Computed values

Compound & Symmetry & System & Functional & Formation enthalpy [eV] \\
\hline
SnTaNbO$_{6}$ & Cm & point defect Vac$_\text{O}$[0] (site 5 of 6), 27 atoms per supercell, pure elements as reference & DFT (PBEsol) & 5.62 \\